First-principles data

Within r2SCAN on HSE06 geometries, interstitial gallium (Ga$_{\mathrm{i}}$) in Ga1 N1 (charge +2, spin 1/2, about C3v symmetry, nucleus: N with 4 Ga at 1.93 to 1.95 Å, 5.85 Å from the atom with the most spin, mean of 3 alike) is found to have an atomic spin population (Voronoi partitioning) of 0.009 electrons.

Within r2SCAN on HSE06 geometries, a magnesium–vacancy defect pair (Mg$_{\mathrm{Si}}$–V$_{\mathrm{Si}}$) in 4H-SiC (P6$_3$mc) (4H polytype, charge +1, spin 3/2, on the quasi-cubic site of Si and the quasi-cubic site of Si, about C1 symmetry, nucleus: Si with 4 C at 1.84 to 1.89 Å, 1.84 Å from the atom with the most spin) (remark: a state with opposed spins is lower; the ground state is unsure) is found to have an atomic spin population (Voronoi partitioning) of 0.006 electrons.